According to r2SCAN+SOC, the (0 1 0) face of TiCuGe (space group Pnma) (film 7.6 angstroms in thickness) (remark: doubtful: it includes the strain energy of another functional's geometry) has a surface formation energy of 1.90 J/m².
According to DFT-PBEsol, CrTlBF6 (space group P1) has a net spin moment of 0.44 μB per atom.